AuInSb (space group F-43m, cubic), (110) facet, 9.4-Å-thick slab by r2SCAN+SOC (remark: doubtful: it includes the strain energy of another functional's geometry) -> surface formation energy 0.40 J/m2
Rh2PtIn (space group I4/mmm, tetragonal), (100) facet, 8.0-Å-thick slab by HISS (remark: doubtful: it includes the strain energy of another functional's geometry) -> surface formation energy 1.83 J/m2
CoNiGe (space group Pmc21), (110) surface, 10.0 Å film by PET-OMat-S (machine-learned potential) -> surface formation energy 1.80 J/m2
Pt3Au (space group Pmmm, orthorhombic), (110) facet, 11.4-Å-thick slab by DFT-HSE06 (remark: doubtful: it includes the strain energy of another functional's geometry) -> surface formation energy 1.45 J/m2
Cd2OS (space group I-42d, tetragonal), (110) facet, 5.8-Å-thick slab by DFT-PBEsol -> surface formation energy 0.57 J/m2
Ti2Pt (space group I4/mmm, tetragonal), (100) facet, 7.8-Å-thick slab by DFT-HSE06 (remark: doubtful: it includes the strain energy of another functional's geometry) -> surface formation energy 2.46 J/m2
Mg3Y2 (space group P4/mmm, tetragonal), (110) facet, 7.9-Å-thick slab by HSEsol (remark: doubtful: it includes the strain energy of another functional's geometry) -> surface formation energy 0.99 J/m2
TiAlV2C4 (space group C2/m, monoclinic), (010) facet, 5.9-Å-thick slab by DFT-PBEsol -> surface formation energy 3.22 J/m2
Zr5Zn (space group P4/mmm, tetragonal), (110) facet, 8.9-Å-thick slab by DFT-PBEsol -> surface formation energy 1.65 J/m2
TaNbGe4 (space group C2/m, monoclinic), (110) facet, 9.4-Å-thick slab by PET-OMat-S (machine-learned potential) -> surface formation energy 1.43 J/m2
clinopyroxene SrCoGe2O6, (001) facet, 10.5-Å-thick slab by DFT-r2SCAN -> surface formation energy 0.99 J/m2
Rb2CdZn2S4 (space group C2/m, monoclinic), (010) facet, 5.8-Å-thick slab by PET-OMat-S+D3(BJ) (machine-learned potential) -> surface formation energy 0.68 J/m2
NbCr2 (space group P6_3/mmc, hexagonal), (10-10) facet, 4.2-Å-thick slab by SevenNet-0 (machine-learned potential) -> surface formation energy 2.89 J/m2
Ti2Ru5Al3 (space group P2/m, monoclinic), (110) facet, 8.3-Å-thick slab by DFT-HSE06 (remark: doubtful: it includes the strain energy of another functional's geometry) -> surface formation energy 2.98 J/m2
VMo3Ga2C2 (space group P3m1, trigonal), (11-20) facet, 7.5-Å-thick slab by DFT (LDA) (remark: doubtful: it includes the strain energy of another functional's geometry) -> surface formation energy 2.79 J/m2
CsPrS2 (space group R-3m, rhombohedral), (11-20) facet, 8.4-Å-thick slab by PBEsol+SOC (remark: doubtful: differences from other cells or methods may come from unequal k-meshes, smearings or other settings) -> surface formation energy 0.55 J/m2
Y2SbTe (space group P4/mmm, tetragonal), (110) facet, 18.3-Å-thick slab by DFT-r2SCAN -> surface formation energy 0.50 J/m2
Cu3SbTe4 (space group Pmn2_1, orthorhombic), (010) facet, 14.6-Å-thick slab by DFT-HSE06 (remark: doubtful: it includes the strain energy of another functional's geometry) -> surface formation energy 0.32 J/m2
Sc2GeTe4 (space group P-1, triclinic), (001) facet, 19.2-Å-thick slab by r2SCAN+SOC (remark: doubtful: it includes the strain energy of another functional's geometry) -> surface formation energy 0.85 J/m2
ZrCrB (space group P4/nmm), (001) surface, 13.4 Å film by SevenNet-0 (machine-learned potential) -> surface formation energy 1.22 J/m2
RhPd4Ni4 (space group I4/mmm), (110) surface, 5.6 Å film by DFT-PBEsol -> surface formation energy 1.92 J/m2
Ba6IrO2 (space group C2/m, monoclinic), (010) facet, 8.7-Å-thick slab by SOGGA (remark: doubtful: it includes the strain energy of another functional's geometry) -> surface formation energy 0.37 J/m2
Bi2AsSe (space group R-3m), (11-20) surface, 10.2 Å film by SOGGA (remark: doubtful: it includes the strain energy of another functional's geometry) -> surface formation energy 0.46 J/m2
Na6AsBi (space group P-6m2), (11-20) surface, 13.1 Å film by DFT-r2SCAN -> surface formation energy 0.40 J/m2